[G0W0 with spin-orbit coupling] Bi2O3 in Fd-3m: calculated band-gap energy = 3.89 eV [measured: Bi2O3 (α, monoclinic, P21/c): band gap = 2.85 eV]
[HSE06+MBD-FI (on r²SCAN+rVV10's structures)] SnTe in Pnma, scheme: MBD-FI, parts: layers: exfoliation energy at the HSE06+MBD-FI level = 30.5 meV Å⁻²
[a fit to the RPA's screening (on r²SCAN's bands)] Na2HfGeO5 in P2_12_12_1: inverse screening length = 1.34 Å⁻¹
[r2SCAN] Cs2Zr7Ta2C6Bi4 in P-3: K0 = 47 GPa
[an optimally tuned hybrid with spin-orbit coupling] Ba3Ge2Si2Te in I-42m: calculated band-gap energy = 1.21 eV
[r²SCAN+rVV10] Cu4Be3Sn in P4/nmm: D_calc = 6.87 g/cm3, energy relative to the most stable decomposition products = 79 meV/atom, cohesive energy of the solid = 3.96 eV per atom, DOS at the Fermi level = 0.30 per eV per atom
[r2SCAN] ordered CoGa0.5Al0.5 in Fm-3m, (110) surface, slab: large: E_ads(H) from r2SCAN = -0.66 eV, ΔE_ads(CH3) at the r²SCAN level = 0.47 eV, r2SCAN adsorption energy of H relative to that of CH3 = -1.13 eV
[HSE06] CuZr2(AsO4)3 in R-3c: calculated minimum direct band gap = 3.42 eV
[r²SCAN+U] Be2NiAl2GeO8 in P2_1/c, (10-1) surface: surface formation energy = 1.81 J/m^2
[RPBE] TaNb4S4 in I4/m, (110) surface: ΔE_ads of undissociated H2 at the RPBE level = -0.14 eV
[r²SCAN+rVV10] Tl3ScIn2Se6 in I4/mcm: G-modulus = 14 GPa, elastic modulus (E) = 36 GPa
[r2SCAN] Mn3Ir7Si6 in R-3m (remark: the magnetic order is undecided): magnetic moment = 0.77 μB/atom